At the r²SCAN level, a neutral Ti interstitial (Ti_i) in Ti6N [P-31m, #162] (28-atom host supercell, N-rich regime) shows a formation energy of 3.6 eV. At the r²SCAN+D3(BJ)-ATM+SOC level, the neutral Te vacancy (V_Te) (site 1 of 4) in MgBeCd2Te4 [Cm, #8] (48-atom supercell, referenced to the pure elements) (remark: doubtful: it includes the strain energy of another functional's geometry) shows a formation energy of 3.4 eV. According to AM05, the neutral Zn vacancy (V_Zn) (site 3 of 4) in HfTi3Zn8 [P3m1, #156] (36-atom supercell, referenced to the pure elements) (remark: doubtful: it includes the strain energy of another functional's geometry) has a formation energy of 2.4 eV. At the PBEsol level, a neutral Si-on-Ge antisite defect (Si_Ge) (site 2 of 4) in SnGe6Si [Amm2, #38] (32-atom supercell, referenced to the pure elements) shows a formation energy of 0.1 eV. At the PBEsol level, a neutral Au-on-Ni antisite in AuNiBi2 [P-3m1] (36-atom cell, from the pure elements) (remark: doubtful) shows a formation energy of 0.1 eV. According to r²SCAN, a neutral Ga interstitial in In4Ga2N5As [P1] (24-atom cell, from the pure elements) (remark: doubtful: a label or description may not fit the structure that was computed) has a formation energy of 3.1 eV. According to LDA, the neutral P vacancy (V_P) (site 1 of 6) in GaAlBP3 [P3m1, #156] (48-atom supercell, referenced to the pure elements) (remark: doubtful: it includes the strain energy of another functional's geometry) has a formation energy of 3.5 eV. According to PBEsol, a neutral Cr-on-vanadium antisite defect (Cr_V) (next to 4 Cr, 1 Mn and 9 V) in V4CrMn [P4/mmm, #123] (24-atom supercell, referenced to the pure elements) has a formation energy of 0.0 eV.